Simulation summary

At the PBE0-D3(BJ) level, the gas-phase reaction MgCl(OSiMe3) → MgCl + OSiMe3 (remark: not checked against measurements) shows a BDE at 298 K of 450.4 kJ mol⁻¹ and a ΔS of reaction at T = 298 K and p = 1 bar of 164 J/(mol K).
According to r²SCAN, a Se dopant on an O site (SeO) in sinoite (disilicon dinitride oxide) has an unpaired-electron count n_unp at a net charge of +1 of 1, an unpaired-electron count n_unp at a net charge of 0 of 0.0 and a m_loc(Se), q = +1, PAW-sphere projection of 0.44 μ_B.
According to optB88-vdW//rev-vdW-DF2, Hf(N(CH₃)₂)(NH₂) adspecies on the (100) surface of Hf/N-terminated HfN (remark: the same calculation in rev-vdW-DF2 missed its lab check; the program warned about an electronic state) has an E_form using solid Hf and CH₄, NH₃ and H₂ gases as references of -0.87 eV.
According to harmonic transition-state theory on optB88-vdW//rev-vdW-DF2, the loss of one H atom from adsorbed CH₃CH(CH₃)NC(CH₃)N to the Cu(111) surface, leaving CH₃C(CH₃)NC(CH₃)N* and H* (remark: the same calculation in rev-vdW-DF2 missed its lab check on barriers) has a log10 k_fwd (s⁻¹) at 200 °C of 4.4, a log10 k_fwd (s⁻¹) at 300 °C of 6.0, a log10 k_fwd (s⁻¹) at 400 °C of 7.1 and a log10 of the reverse rate constant in s⁻¹ at 300 °C, per site at unit coverages of 7.4.